C-type Y$_2$O$_3$, Zr$_{Y}$-Zr$_{Y}$, charge -1, spin 1/2, on the Y site with 6 O at a mean 2.28 Å and the Y site with 6 O at a mean 2.28 Å, about C1 symmetry, nucleus: Y with 6 O at 2.25 to 2.36 Å, 3.76 Å from the atom with the most spin | HSE (remark: hardly checked against measurements for such a metal; the isotropic part lacks core polarization) | isotropic ⁸⁹Y hyperfine coupling a: -2.70 MHz | axial ⁸⁹Y hyperfine coupling b (A∥ = a + 2b): -1.38 MHz
baddeleyite-type HfO$_2$, Y$_{Hf}$-Ta$_{Hf}$, charge +1, spin 1/2, about C1 symmetry, nucleus: Y with 7 O at 2.16 to 2.37 Å, part of the defect, 2.37 Å from the atom with the most spin | PBEsol on HSE06 geometries (remark: the isotropic part lacks core polarization) | isotropic ⁸⁹Y hyperfine coupling a: 2.07 MHz | axial ⁸⁹Y hyperfine coupling b (A∥ = a + 2b): -0.05 MHz
HfZrO$_4$ (space group Pc, #7), Y$_{Zr}$-Sc$_{Hf}$, polar orthorhombic phase, Hf and Zr in alternate (001) planes, charge -1, spin 1/2, about C1 symmetry, nucleus: Y with 8 O at 2.15 to 3.07 Å, part of the defect, 2.37 Å from the atom with the most spin | HSE (remark: this charge is never the stable one; the isotropic part lacks core polarization) | isotropic ⁸⁹Y hyperfine coupling a: 1.99 MHz | axial ⁸⁹Y hyperfine coupling b (A∥ = a + 2b): -0.52 MHz
anatase TiO$_2$, H$_{i}$-Y$_{Ti}$, charge +1, spin 1/2, about Cs symmetry, nucleus: Y with 6 O at 2.14 to 2.34 Å, part of the defect, 2.34 Å from the atom with the most spin | HSE (remark: a lower, rearranged state exists; the isotropic part lacks core polarization) | isotropic ⁸⁹Y hyperfine coupling a: 4.81 MHz | axial ⁸⁹Y hyperfine coupling b (A∥ = a + 2b): -0.45 MHz
wurtzite AlN (space group P6$_3$mc, #186), Y$_{Al}$-Ga$_{Al}$, charge +1, spin 1/2, about C1 symmetry, nucleus: Y with 5 N at 2.14 to 2.85 Å, part of the defect, 2.2 Å from the atom with the most spin | r²SCAN on HSE06 geometries (remark: the isotropic part lacks core polarization) | isotropic ⁸⁹Y hyperfine coupling a: -3.77 MHz | axial ⁸⁹Y hyperfine coupling b (A∥ = a + 2b): -13.2 MHz
hexagonal La$_2$O$_3$, Y$_{La}$-Ge$_{La}$, charge 0, spin 1/2, about Cs symmetry, nucleus: Y with 7 O at 2.24 to 2.55 Å, part of the defect, 3.41 Å from the atom with the most spin | DD-PBE0 on HSE06 geometries (remark: this charge is never the stable one; the isotropic part lacks core polarization) | isotropic ⁸⁹Y hyperfine coupling a: -2.20 MHz | axial ⁸⁹Y hyperfine coupling b (A∥ = a + 2b): -0.11 MHz